Simulation summary

gaseous FeCl3, name: iron trichloride by binary-encounter-Bethe (BEB) theory on Hartree-Fock orbitals with an ωB97M-V threshold (remark: not checked against measurements; Hartree-Fock's electronic state may differ from DFT's) → peak electron-impact total ionization cross section (TICS) 11.4 Å², electron energy at which the ionization cross section peaks 74 eV
α-AlF3(01-12) at its fivefold-coordinated site, reaction Al(N2H4)* + 3 F* → Al vacancy + AlF3(N2H4)(g) at a top Al atom (originally bonded to 5 F), simulation cell with a 1.92 nm² cross-section parallel to the surface by RPBE//r2SCAN+rVV10 (remark: not checked against measurements) → desorption energy (E_des) of the etch product 3.36 eV
SiPh(OMe)3 adsorbed on bare RuO2(110), coverage 0.85 per nm², intact by r2SCAN+rVV10 (remark: this method missed its lab check; the slab's magnetism is unchecked; the slab's magnetism is probably much exaggerated; at best metastable, as a reacted form is lower in r2SCAN+rVV10) → binding energy to the surface (negative if bound) -2.71 eV
a-InGaZnO (In:Ga:Zn = 10:1:1), O atom (bonded to 4 In; 3.45 Å from the defect) at an O vacancy (charge +2; the missing O was bonded to 4 In; nearest metals In at 2.1 Å, In at 2.3 Å, In at 2.7 Å, In at 2.9 Å and In at 3.2 Å) by LAK on r2SCAN geometries (remark: such values missed their lab check; a learned potential made the glass) → ¹⁷O C_Q -2.36 MHz
isolated system of one neutral sulfur atom and one neutral lutetium atom, lowest-energy electronic solution found, head-on encounter, energy as ECM by scalar-relativistic MP2 (remark: not checked against measurements; less sure, as one determinant describes the pair poorly) → apsis of the collision at 100 eV 1.039 Å
the gas-phase dissociative electron attachment e⁻ + InMe(vinyl) → In(vinyl)⁻ + CH3 by ωB97M-V//ωB97X-D3(BJ) (remark: not checked against measurements) → 0 K thermochemical threshold energy 0.89 eV
gas-phase reaction GeMe3(OSiH3) → GeMe3 + OSiH3 by a collision-limit estimate on r2SCAN-D4//PBE0-D3(BJ) (remark: not checked against measurements) → upper limit of log10 k∞ (k∞ in s⁻¹) at 200 °C -30.7, upper limit of log10 k∞ (k∞ in s⁻¹) at 300 °C -22.1, upper limit of log10 k∞ (k∞ in s⁻¹) at 400 °C -16.0
otherwise hydrogen-terminated 4H-SiC(000-1) surface with steps one bilayer high, reaction SiCl2(g) → SiCl2* (addition to dangling bonds; the Si atom bridges the two sites) at an atom of a step's edge and the lower terrace's nearest (bare Si and bare C), cell cross-section 2.62 nm² parallel to the surface by RPBE//r2SCAN+rVV10 (remark: not checked against measurements; one of the step's bonds has already formed) → energy of adsorption before reaction, with negative values for bound states -0.73 eV
one Bi atom on free-standing monolayer 1H-MoSe2 with one Mo vacancy by r2SCAN+rVV10 (remark: this method missed its lab check) → binding energy at the most stable site, relative to the free atom (positive = bound) 3.49 eV, transition-state energy relative to the isolated atom, for passage through the sheet -1.20 eV, most favorable site energy measured from bulk bismuth -0.95 eV, E_f of the penetration transition state (μ_Bi = bulk Bi) 1.35 eV, relative energy of the deepest site (zero: adatom on pristine sheet) -3.16 eV, relative energy of the pass-through transition state (zero: adatom on pristine sheet) -0.87 eV
gas-phase protolysis Ru(EtCp)2 + N2H4 → Ru(NH2NH)(EtCp) + EtCpH, EtCpH: 1-ethylcyclopentadiene by transition-state theory with Eckart tunneling on ωB97M-V//ωB97X-D3(BJ) (remark: this method missed its lab check on rates; part of the path wasn't followed, so the barrier may be higher) → log10 of the high-pressure-limit rate constant (cm³ molecule⁻¹ s⁻¹) at 100 °C -43.6, log10 of the high-pressure-limit rate constant (cm³ molecule⁻¹ s⁻¹) at 200 °C -37.5, log10 of the high-pressure-limit rate constant (cm³ molecule⁻¹ s⁻¹) at 300 °C -33.6, log10 of the high-pressure-limit rate constant (cm³ molecule⁻¹ s⁻¹) at 400 °C -30.7
dissociative electron ionisation of an isolated PbS2 molecule giving neutral PbS, S⁺ and 2 outgoing electrons by CCSD(T)//ωB97X-D3(BJ) (remark: not checked against measurements) → 0 K thermochemical threshold energy 11.94 eV
thermal atomic layer deposition of PtSi from sequential PtCl2(CO)2 and SiH3Cl pulses on the silicon-terminated PtSi(011) surface (lattice parameters b < a < c), doses: 10 Pa for 2 s then 100 Pa for 10 s, with 5 s purges by a mean-field microkinetic model on r2SCAN+rVV10//rev-vdW-DF2 (worse than guessing on published processes) (remark: this model missed its lab check; growth from the precursor alone may be false; the model has no sink for the precursor's carbon, so any that stays limits growth; some by-products' volatility is assumed; saturation is unsure, as dense layers rebuild the surface; no growth of PtSi, with solid C favoured; that may be false, as this functional puts deposition too far uphill; not yet steady) → net Pt GPC at 200 °C 0.00 atoms/nm², net Si GPC at 200 °C 0.00 atoms/nm²
gas-phase reaction Rh(EtCp)(chd) → Rh(cyclo[CH2CHCHCHCHCH]) + cyclo[C(CH2CH3)CHCH2CHCH], chd: 1,3-cyclohexadiene by transition-state theory on ωB97M-V//PBE0-D3(BJ) with Lindemann falloff (remark: this method missed its lab check on main-group rates; the saddle lies below the separated products; a ground state's spin is unsure; a bond opens before this saddle, over an unknown barrier) → log10 of an upper bound on the rate constant in s⁻¹ at 300 °C, in 100 Pa of N2 -15.7
Si0.5Ge0.5(100)-(2×1), with one F on each dimer atom, etch step (*Ge)2GeF2 → the surface without it + GeF2(g) (GeF2 leaving; once the site has reacted with 1 F2), 1.22 nm² cell by r2SCAN+rVV10 (remark: this method missed its lab check on barriers; one random arrangement of the alloy) → barrier height 1.55 eV, barrier for the reverse step, starting from an intermediate 0.61 eV, overall barrier height with desorption, max(Ej − Ei) for state j after state i 2.25 eV
SiO2 on Si0.75Ge0.25(110) strained to Si, Si atom (bonded to 4 O at 1.59 to 1.81 Å; 3.1 Å from the defect's centre; 5.0 Å into the amorphous SiO2 from the interface) at a Si dangling bond (backed by three O) (charge +1; 4.0 Å into the amorphous SiO2 from the interface) in a stack by hybrid DFT (HSE06) (remark: one small model of the interface; atoms move off their sites) → silicon partial atomic charge (IAO scheme, ground state) 1.83 e
a-Al2O3 with Mo(110) top and bottom electrodes, O atom (bonded to 3 Al at 1.75 to 1.85 Å; 3.2 Å into the amorphous Al2O3 from the electrode's outer plane) in a stack by LAK ΔSCF on r2SCAN geometries (remark: atoms' shifts narrowly missed their lab check; one small model of the interface; the stack has a lower, rebuilt form; the oxide's binding energies are probably too high) → oxygen 1s photoelectron binding energy Eb below the Fermi level, calibrated to one experimental reference line 531.28 eV